Ga_P in cubic InP [F-43m, no. 216] (charge 0, spin 1, about C3v symmetry, nucleus: Ga with 4 In at 2.54 to 2.69 Å, part of the defect and with the most spin) was studied in DD-PBE0 on HSE06 geometries (remark: the ground state is unsure), where its Voronoi spin population of the atom equals 0.589 electrons. Within transition-state theory on RPBE with r2SCAN+rVV10's prefactor, a single Mn adatom at a B step (with a triangular microfacet) of Ir(111) (remark: the same calculation in r2SCAN+rVV10 missed its lab check on barriers; only a scale, as the barrier is under 3 kT) is found to have a Γ_hop per path on the terrace at 400 °C of 1.2e+11 s⁻¹.